{"formula": "Ge (germanium)", "case": "nitrogen–indium complex (NGe–InGe), at the measured lattice, charge -1, spin 1/2, about C3v symmetry, nucleus: Ge with 1 N at 2.06 Å and 3 Ge at 2.49 to 2.51 Å, with the most spin, mean of 3 alike", "xc": "HSE06", "remark": "the cell is far too small for this state; sensitive to the k-mesh; the isotropic part lacks core polarization", "isotropic hyperfine coupling A_iso of the ⁷³Ge nucleus [MHz]": -68.6, "anisotropic ⁷³Ge hyperfine coupling constant b (A∥ = a + 2b) [MHz]": -2.35}